First-principles data

## magnesium cobalt niobium oxide (Mg2CoNb2O8) in #15
r²SCAN+U and HSE06 results
ion-clamped dielectric constant: 4.14
ε_0 − ε_∞: 11.6
refraction index: 2.03
birefringence Δn: 0.079
below-gap reflectance: 0.116
clamped-ion polarisability: 17.6 Å³ per formula unit

## pseudocubic Si3P4 in P-43m
r²SCAN results
upper limit of the phonon spectrum: 533 cm-1
highest Γ-point LO phonon wavenumber: 532 cm-1
phonon band center: 315 cm-1
first-moment Debye temperature: 604 K
widest gap in the phonon density of states: 18 cm-1
ZPVE: 58.5 meV per atom

## Co2SiO4 in #227
r²SCAN+U and HSE06 results
ion-clamped dielectric constant: 3.79
ε_0 − ε_∞: 5.15
refraction index: 1.95
birefringence Δn: 0.000
below-gap reflectance: 0.103
clamped-ion polarisability: 7.79 Å³ per formula unit
lab value: Co2SiO4 (beta (modified spinel), Imma): refractive index 1.93 (at 589 nm, middle principal value)

## copper gallium chromium selenide (CuGaCr4Se8) in #216
r²SCAN results
1D u_rms(Cu) at 298 K: 0.104 angstrom
1D u_rms(Ga) at 298 K: 0.085 angstrom
1D u_rms(Cr) at 298 K: 0.080 angstrom
1D u_rms(Se) at 298 K: 0.082 angstrom